Calculated properties

crystal, system, functional, remark, E_ads (negative for stable adsorption) [eV]
Mo(NMe2)4 adsorbed on amorphous SiO2 with 4.1 Si-CH3 per nm², "coverage 0.69 per nm², intact", ωB97M-V//r²SCAN+rVV10, "not checked against measurements; one small patch, and a learned potential made the glass", -0.76
MeSH adsorbed on bare α-Al2O3(0001), "non-dissociative adsorption, θ = 0.73 nm⁻²", RPBE-D3//r²SCAN+rVV10, not checked against measurements, -1.23
"GaMe3 adsorbed on Si(100)-(2×1), with one NH2 and one H on each dimer, and every NH2 on the same side of the row", "coverage 0.85 per nm², intact", ωB97M-V//r²SCAN+rVV10, not checked against measurements, -1.01
"ZrCp(NMe2)3 adsorbed on fluorinated monoclinic HfO2(001), with 7.6 bridging F per nm²", "coverage 0.95 per nm², intact", ωB97M-V//r²SCAN+rVV10, "not checked against measurements; one of several forms of this termination; the surface is metastable, as it has a lower form", -2.88